With PBEsol on HSE06 geometries, we obtain for Mg at the Ga position neighboring In at the Ga position in wurtzite GaN in No. 186 (charge 0, spin 1/2, about C1 symmetry, nucleus: Ga with 4 N at 1.91 to 1.96 Å, 1.91 Å from the atom with the most spin, the highest in isotropic coupling's size of 3 such) (remark: may not be the lowest state of this charge; the cell is far too small for this state; not a gapped ground state in this method; sensitive to the k-mesh) a ⁶⁹Ga quadrupolar coupling constant CQ of -11.3 MHz and an atomic spin population (Voronoi partitioning) of 0.000 electrons.
Calculations on C on O's site next to Li on Ga's site in β-Ga2O3 in C2/m (charge +1, spin 1/2, on the Ga site with 6 O at a mean 2.00 Å and the O site with 4 Ga at a mean 2.01 Å, about Cs symmetry, nucleus: Ga with 4 O at 1.82 to 1.90 Å, 2.94 Å from the atom with the most spin, mean of 2 alike) with PBEsol on HSE06 geometries (remark: this charge is never the stable one) yield a ⁶⁹Ga quadrupolar coupling constant CQ of 16.9 MHz and an atomic spin population (Voronoi partitioning) of 0.020 electrons.